Computed values

Crystal & Space group & Theory & Result \\
\hline
La$_{2}$MnPt$_{3}$Ga$_{4}$ & P-4m2, #115 & DFT (r2SCAN) & DOS at E$_{F}$ with SOC 0.59 per eV per atom \\
BaCuMgTe3 & Cmcm & r2SCAN+rVV10 & DOS at E$_{F}$ with SOC 0.45 per eV per atom \\
KLi6PtO6 & R-3m & DFT (r2SCAN) & DOS at E$_{F}$ with SOC 0.19 per eV per atom; cohesive energy E$_{c}$ including the spin-orbit interaction 4.02 eV per atom \\
Sr3La3Au4 & Amm2 & DFT (r2SCAN) & DOS at E$_{F}$ with SOC 0.79 per eV per atom \\